According to hybrid DFT (HSE06), a Ga_Y center in C-type yttrium(III) oxide (at the 8a Wyckoff position with 6 O nearest neighbours, average distance 2.28 Å) (remark: a charge may not be stable; the host's gap may be too narrow) has a transition level above valence band (+4/+3) of 0.10 eV and a transition level below conduction band (+4/+3) of 5.55 eV.
At the PBEsol (partly with r²SCAN force constants) + T-matrix level, a B_Al center in zinc-blende aluminum antimonide (charge-neutral) (remark: not checked against measurements) shows a resonant phonon-scattering frequency of 2.9 THz.
According to HSE06 on r²SCAN geometries, a Zn atom (bonded to 3 O; to 4 O without the defect; 3.80 Å from the defect) at an O vacancy holding two H (charge 0; as two H on metals; the missing O was bonded to 1 In, 1 Ga and 1 Zn; nearest metals Ga at 1.9 Å, Zn at 2.3 Å, In at 2.5 Å, Ga at 2.8 Å and Ga at 3.1 Å) in InGaZnO4 in the amorphous state (remark: such values missed their lab check; a learned potential made the glass; includes a lasting rearrangement of the glass) has a quadrupole coupling C_Q of ⁶⁷Zn of 56.3 MHz.
At the hybrid DFT (HSE06) level, a Be_Al center in α-aluminium oxide [No. 167] (defect charge -1, Be relaxes away from the ideal site) shows a distance from Be to O (the 3 nearest O among the neighbors of Be and of its starting site) of 1.62 Å, a stretching force constant between Be and O (the 3 nearest O among the neighbors of Be and of its starting site) of 6.4 eV/Å², a distance from Be to O (the 4th to 6th nearest O among the neighbors of Be and of its starting site) of 2.48 Å and a stretching force constant between Be and O (the 4th to 6th nearest O among the neighbors of Be and of its starting site) of -2.3 eV/Å².
At the r²SCAN+rVV10 level, an unsupported (100) nanosheet comprising 6 cationic layers of antipolar Pbca-HfO2 (top and bottom surfaces each with 1 H2O added per 26 Å², Miller indices of the 10.0 × 5.2 × 5.0 Å cell) (remark: not checked against measurements) shows a surface stress along the cell's 5.04 Å edge (positive if tensile) of -3.01 N/m, a surface stress perpendicular to the cell's 5.04 Å edge (positive if tensile) of 0.41 N/m and a magnitude of the shear surface stress along the cell's 5.04 Å edge of 0.33 N/m.
At the DD-PBE0 level, a-In-Ga-Zn-O (In:Ga:Zn = 4:1:1) containing an F_i defect (fluoride site in the -1 state, F–cation distances 2.16 Å (In), 2.27 Å (In), 2.41 Å (Zn), EF at the CB edge, w.r.t. ½F2) (remark: a learned potential made the glass; not checked against measurements; one site in one model) shows a formation energy (charge -1) of -3.49 eV.
According to ωB97M-V//ωB97X-D3(BJ), the gas-phase dissociative electron attachment e⁻ + CF3CH=CHF → CF3CHCH⁻ + F (parent molecule: (E)-1,3,3,3-tetrafluoropropene) (remark: not checked against measurements) has a thermochemical threshold energy at 0 K of 3.71 eV.
At the ωB97M-V/SMD//B3LYP-D4 level, the aqueous cleavage of the Ge-Si bond of GeH(GeH3)2-SiH3 (a cluster model of SiGe) by OH⁻ (3 further explicit waters, etchant at 1 mol/L, direct path with no adduct) (remark: this method missed its lab check) shows an electronic energy of the reactant complex relative to the separated reactants of -23.8 kJ/mol, an electronic energy of the intermediate relative to the separated reactants (with the bond broken and a new group on the center) of 49.4 kJ/mol, an electronic energy of the second transition state relative to the separated reactants (H transfer) of 74.5 kJ/mol and an electronic energy of the product complex relative to the separated reactants of -20.6 kJ/mol.
According to r²SCAN+rVV10, the etch step *ReO + *O → ReO2(g) (the Re is an adatom, and takes O from the terrace) on (0001) surface of rhenium carrying 1.0 O per nm² on the terrace (surface unit cell of 1.05 nm²) (remark: the open-shell product is less sure) has a zero-point correction to the reaction energy (to the separated products) of -0.04 eV.
According to optB88-vdW//rev-vdW-DF2, Co(CH2CHCH2)(CO)3* + O* → Co(CH2CHCH)(CO)3* + OH* on Co(0001) (remark: the same calculation in rev-vdW-DF2 missed its lab check) has an activation barrier from the separately adsorbed reactants of 1.12 eV.
According to CCSD(T)//ωB97X-D3(BJ), the gas-phase dissociation CHF2Br → CHF2 + Br (remark: not checked against measurements) has a bond dissociation energy at 0 K of 2.93 eV.
According to rev-vdW-DF2, an ordered monolayer of the carboxylic acid C11H5F17O2 (R-COOH → RCOO* + H*, R = 1H,1H,2H,2H-perfluorodecyl, H* on a surface anion) on uncoated Cu2O(111) substrate (2.15 molecules per square nanometre, with 2 in the computational cell) (remark: a non-stoichiometric surface may be more stable; protons moved, so the layer isn't quite the equation's product; includes a rearrangement of the surface) has a number of gauche bonds in the tails of 0 per cell, a mean number of bonds to the surface of 1 per molecule and a mean bond length from the molecule's O to the surface's Cu of 1.87 Å.
At the RPBE//rev-vdW-DF2 level, Ru(PF3)3 adsorbed on Ru(0001) (remark: the same calculation in rev-vdW-DF2 missed its lab check; some starts fell apart, so it may be short-lived) shows a formation energy (against Ru(s), HF(g), PH3(g) and H2(g)) of -4.80 eV.
At the ωB97M-V//ωB97X-D3(BJ) level, gaseous MoF2Cl3 (name: trichlorodifluoromolybdenum) (remark: not checked against measurements) shows an adiabatic ionization energy of 9.57 eV, a vertical electron affinity of 3.66 eV, an adiabatic electron affinity of 4.13 eV and an anion vertical detachment energy of 4.47 eV.
At the ωB97M-V//ωB97X-D3(BJ) (ωB97X-V for some structures) level, the gas-phase ligand exchange MoF6 + AlI3 → MoF5I + AlFI2 (remark: not checked against measurements) shows a transition-state enthalpy at 298 K (relative to the separated reactants, singlet path, step 2 of 2) of -0.6 kJ/mol.
According to ωB97M-V//ωB97X-D3(BJ), the gas-phase dissociative ionization e⁻ + ReO2(OMe) → ReO(OMe)⁺ + O + 2 e⁻ (remark: not checked against measurements) has a thermochemical threshold energy at 0 K of 14.96 eV.